{"compound": "ordered Ge₀.₂₅Sn₀.₂₅Si₀.₅O₂", "space_group": "Pmmm", "method": "DFT (PBE)", "average distance between Sn and its 6 nearest neighbours [Å]": 2.007}
{"compound": "Sc2SnGeSb2Te8", "space_group": "C222", "method": "DFT (PBEsol)", "average distance between Sn and its 6 nearest neighbours [Å]": 3.086}
{"compound": "SnHf₃Se₃S₅", "space_group": "Cm", "method": "PBE+D3(BJ)", "average distance between Sn and its 6 nearest neighbours [Å]": 2.614, "average distance between Hf and its 6 nearest neighbours [Å]": 2.605}
{"compound": "Sn2GeSiO8", "space_group": "Pmmm", "method": "DFT (PBE)", "average distance between Sn and its 6 nearest neighbours [Å]": 2.066}
{"compound": "Sn₂HfGeO₈", "space_group": "P2/m", "method": "DFT (PBEsol)", "average distance between Sn and its 6 nearest neighbours [Å]": 2.064}
{"compound": "ordered Sn₀.₅Ge₀.₅BiSbTe₄", "space_group": "C2/m", "method": "rev-vdW-DF2", "average distance between Sn and its 6 nearest neighbours [Å]": 3.143, "average distance between Ge and its 6 nearest neighbours [Å]": 3.028}
{"compound": "ordered HfSn₀.₅Si₀.₅O₄", "space_group": "P1̄", "method": "DFT (PBEsol)", "average distance between Sn and its 6 nearest neighbours [Å]": 2.063}
{"compound": "ordered Sn₀.₁₂₅Ge₀.₁₂₅Si₀.₇₅O₂", "space_group": "Fmmm", "method": "DFT (PBE)", "average distance between Sn and its 6 nearest neighbours [Å]": 1.994}